DFT results

Cu3Au-type Ir3V was studied in DFT-r2SCAN, where its density of states within about 0.2 eV of the Fermi level equals 0.484 states/eV per atom and its mean Fermi velocity equals 5.198 10⁵ m/s.